First-principles data

Within r²SCAN, Pb11SnAg2Ni6 (Pm) is found to have an average DOS within approximately ±0.4 eV of the Fermi level of 0.480 states/eV per atom.